Calculated properties

- Ba–O in 20 nm of Ga20In16N36: HSE06 with charge correction, with the valence edge from PBE+U shifted to HSE06 level above the valence edge 0.6620 eV
- Al₈Ga₂₈N₃₆:P: VASP (PBE+U) level above the valence edge 0.1099 eV, barrier to hole capture 0.0135 eV, log10 of the hole capture coefficient -6.67 cm³/s, luminescence energy 3.43 eV
- silicon–silicon center in GaN: VASP (PBE+U) level above the valence edge 1.107 eV, luminescence energy 1.88 eV, radiative electron capture coefficient 1.48 10⁻¹³ cm³/s
- lithium complexed with oxygen in Al₂₀Ga₁₆N₃₆: VASP (PBE+U) level above the valence edge 1.130 eV, log10 of the hole capture coefficient -6.19 cm³/s, DLTS peak temperature 485 K, radiative electron capture coefficient 0.178 10⁻¹³ cm³/s